{"compound": "unmodified HfO2(-111) in the monoclinic phase", "system": "ordered monolayer of the thiol C12H10S (R-SH → RS* + H*, R = biphenyl-4-yl, H* on a surface anion)", "method": "BEEF-vdW on rev-vdW-DF2 geometries", "remark": "not checked against measurements; a small difference, which magnifies errors; at one density or more, protons moved, so the layer isn't quite the equation's product", "grafting energy per additional molecule between grafting densities of 2.29 and 4.58 nm⁻² (negative = favourable) [eV]": -0.2}